Pd/Pt(100) (single adatom) | r2SCAN+rVV10 | energy change on exchange with a surface atom 0.231 eV
single tantalum adatom on gold (111) subjected to 1.5% in-plane biaxial compression | r2SCAN+rVV10 (remark: the adatom is metastable, as it's lower once it enters or rearranges the surface) | energy change on exchange with a surface atom -3.035 eV
a single Ge adatom on Mg(0001) | r2SCAN+rVV10 | energy change on exchange with a surface atom -0.419 eV
a single Co adatom on Zn(0001) | r2SCAN+rVV10 (remark: the adatom is metastable, as it's lower once it enters or rearranges the surface; functionals disagree on its spin) | energy change on exchange with a surface atom -1.683 eV
Co/Mo(211) (single adatom) | r2SCAN+rVV10 (remark: functionals disagree on its spin; the slab's magnetism may be an artefact) | energy change on exchange with a surface atom 0.592 eV